DFT results

When a pair made of interstitial Cr and B on a lattice site in elemental silicon (charge 0, spin 5/2, about C3v symmetry, nucleus: Si with 4 Si at 2.35 to 2.36 Å, 4.61 Å from the atom with the most spin, mean of 3 alike) is calculated with PBEsol on HSE06 geometries (remark: the isotropic part lacks core polarization), the isotropic hyperfine interaction with the ²⁹Si nucleus is -4.49 MHz and the A<sub>dip</sub>(²⁹Si) (A∥ = A<sub>iso</sub> + 2A_dip) is -0.20 MHz.